crystal & space group & system & theory & remark & magnetic moment per atom [μB/atom] \\
\hline
LiNbO3-type InFeO$_3$ & R3c & (11$\bar{2}$0) plane strained biaxially by +2%, remaining dimensions unchanged & r²SCAN & not the ground state & 1.00 \\
BaSrRu$_2$O$_6$ & Imm2 & (001) plane strained biaxially by +2%, remaining dimensions unchanged & WC & - & 0.34 \\
Mn$_3$PtAu$_2$Sb$_3$ & P3m1 & - & r²SCAN & - & 1.56 \\
FePtNi & P3m1 & +1% (0001) biaxial strain & LDA & - & 1.22 \\
FeCo$_2$Pt & Pmmm & - & LDA & - & 1.53 \\
ZrVS4 & P-6m2 & +0.5% biaxial strain in the (0001) plane & PBE+D3(BJ) & - & 0.13 \\
YBiCr$_2$O$_6$ & R3 & +1.2% (0001) biaxial strain & WC & - & 0.60 \\
CsCuVF$_6$ & C2/c & - & r²SCAN & - & 0.00 \\
CoAg$_2$Cu & Pmm2 & - & MS2 & - & 0.48 \\
MnFePd & Cm & constrained to the MnFeNi lattice & PBE & - & 0.00 \\
BaVO$_2$S & Pmm2 & +2.25% [010] uniaxial strain & r²SCAN & - & 0.20 \\
CuVTiO4 & C2/m & - & r²SCAN & - & 0.00 \\
MnPtAs & P4$_2$/mmc & constrained to the MnPtSb lattice & revTPSS & - & 1.55 \\
KRbMn$_2$F$_6$ & Fm$\bar{3}$m & (001) plane strained biaxially by +2.25%, remaining dimensions unchanged & PBE & - & 0.00 \\
CuClBr & - & ultrathin sheet & PBE & - & 0.31 \\
Cs$_6$V$_2$O$_7$ & P2$_1$/c & - & r²SCAN & - & 0.00 \\
TiAu & Pmma & at 9 GPa & PBEsol & - & 0.17 \\
Ru$_2$CoNi & R$\bar{3}$m & -2.4% (11$\bar{2}$0) biaxial strain & PBEsol & - & 0.21 \\
Gd$_3$Co$_{11}$Si$_4$ & P6/mmm & - & PBE+U & - & 0.76 \\
MnCoW2O8 & P2 & -1.5% uniaxial strain along [001] & PBEsol & - & 0.63 \\
rhombohedral FeF$_3$ & R$\bar{3}$c & [11$\bar{2}$0], [1$\bar{1}$00] shear strain component = +3.38% & r2SCANh & - & 0.00 \\
IrCoAgAl & F$\bar{4}$3m & constrained to the IrCoNiAl lattice & WC & - & 0.27 \\
V2WMoS8 & P-6m2 & -3% biaxial strain in the (0001) plane & PBE+D3(BJ) & - & 0.09 \\
Fe$_5$Ge$_2$Si & Pbam & - & PBE & - & 0.64 \\